{"formula": "ScTlGeCl6", "case": "film, in (11-20) orientation,, about 10 Å thick (on the ordered crystal's own axes), with I for the outermost Cl", "xc": "HSE", "ionization potential (IP) [eV]": 7.1}
{"formula": "Ti2VCN2", "sg": "I4/mmm", "case": "(110) surface, 8.3 Å film", "xc": "HISS", "work function φ [eV]": 3.2}
{"formula": "Hf2Ta3", "case": "film, in (001) orientation,, about 9 Å thick ({433} on the underlying cubic axes), with Sc for the outermost Hf", "xc": "HSE", "work function φ [eV]": 3.3}
{"formula": "trigonal Ta6CoSn2", "sg": "P31m", "case": "neutral H interstitial defect, 27-atom cell, from the pure elements", "xc": "r²SCAN", "defect formation enthalpy ΔH_f [eV]": 0.0}
{"formula": "trigonal Ni6BSi2", "sg": "P31m", "case": "neutral Ni antisite on the Si site, 27-atom cell", "xc": "GGA-PBEsol", "density of electronic states g(E) within roughly 0.4 eV on either side of the Fermi level [states/eV per atom]": 0.659}
{"formula": "(100) tetragonal ordered Y2Si0.5Ge0.5S surface", "sg": "I-4m2", "case": "5.6 Å film", "xc": "GGA-PBEsol", "surface energy γ [J/m^2]": 0.8}
{"formula": "(010) orthorhombic TiPt2 surface", "sg": "Immm", "case": "9.4 Å film", "xc": "r²SCAN", "work function φ [eV]": 4.5}
{"formula": "Sr2AgGe2", "sg": "C2/m", "case": "neutral Ge interstitial, 30-atom cell", "xc": "WC", "density of electronic states g(E) within roughly 0.4 eV on either side of the Fermi level [states/eV per atom]": 0.340}
{"formula": "(001) monoclinic CsGaSe2 surface", "sg": "C2/c", "case": "11.3 Å film", "xc": "HISS", "ionization potential (IP) [eV]": 6.0}
{"formula": "cubic CaSiO3 perovskite", "sg": "Pm-3m", "xc": "PBEsol+SOC", "calculated widest gap in the density of states around E_F [eV]": 3.906, "calculated energy separation between the highest filled and lowest empty states [eV]": 3.906}
{"formula": "monoclinic ordered Ta0.5Nb0.5S2", "sg": "C2/m", "xc": "rev-vdW-DF2", "density of electronic states g(E) within roughly 0.4 eV on either side of the Fermi level [states/eV per atom]": 0.668, "formation energy referenced to the P63/mmc phases of TaS2 and NbS2 [meV per atom]": -1.898}
{"formula": "(010) orthorhombic Ba4AsSe2 surface", "sg": "Cmcm", "case": "15.1 Å film", "xc": "HSE", "work function φ [eV]": 2.4}
{"formula": "tetragonal PtNi2Cu5", "sg": "I4/mmm", "xc": "HISS", "calculated energy gap [eV]": 0.0}
{"formula": "(11-20) hexagonal AuCuGa2O4 surface", "sg": "P-6m2", "case": "7.5 Å film", "xc": "HISS+SOC", "EA [eV]": 3.4}
{"formula": "HfCo2Ga5", "sg": "I4/mmm", "xc": "GGA-PBEsol", "density of electronic states g(E) within roughly 0.2 eV on either side of the Fermi level [states/eV per atom]": 0.462, "spin polarization P close to the Fermi level [%]": 2.82, "Hill shear modulus [GPa]": 76.88, "E_Hill [GPa]": 194.2, "single-crystal elastic constant C11 [GPa]": 230.8, "single-crystal elastic constant C12 [GPa]": 82.85}
{"formula": "tetragonal CaPd4Bi2", "sg": "P42/mnm", "xc": "GGA-PBEsol", "ΔE_f [eV per atom]": -0.4}
{"formula": "Zn2HgS3", "sg": "P1", "xc": "rVV10", "Debye temperature from elastic wave velocities [K]": 240.1, "orientationally averaged effective hole mass (harmonic average) [m_0]": 0.674}
{"formula": "Nb (columbium)", "case": "film, in (001) orientation,, about 14 Å thick, with Ta for the outermost Nb", "xc": "GGA-PBEsol", "work function φ [eV]": 4.9}
{"formula": "(100) tetragonal Rb2NiH4 surface", "sg": "I4/mmm", "case": "14.6 Å film", "xc": "GGA-PBEsol", "EA [eV]": 2.1}
{"formula": "trigonal La2RhPtP2", "sg": "P3m1", "case": "neutral Rh antisite on the P site (next to 3 Rh), 54-atom cell, from the pure elements", "xc": "mBEEF", "remark": "doubtful: it includes the strain energy of another functional's geometry", "defect formation enthalpy ΔH_f [eV]": 2.6}
{"formula": "monoclinic As2Se3 (diarsenic triselenide)", "sg": "C2/m", "case": "Na at the As position (6-fold site), 1 in 12", "xc": "HSE", "remark": "doubtful: it includes the strain energy of another functional's geometry", "ΔE_sub [eV]": -0.3}
{"formula": "tetragonal Rb5AgO2Te", "sg": "P4/mmm", "case": "Zn at the Ag position, 1 in 4", "xc": "HSE", "calculated widest gap in the density of states around E_F [eV]": 1.760, "cell spin magnetic moment [μ_B]": 1, "maximum site-projected spin moment [μ_B]": 0.033}
{"formula": "Nb2VWC3", "sg": "R3m", "case": "neutral Nb-on-W antisite, 28-atom cell, from the pure elements", "xc": "optB88-vdW", "remark": "doubtful: it includes the strain energy of another functional's geometry", "defect formation enthalpy ΔH_f [eV]": -1.6}
{"formula": "(100) CrB-type niobium monoboride surface", "case": "9.8 Å film", "xc": "r2SCAN+D3(BJ)-ATM", "surface energy γ [J/m^2]": 4.3}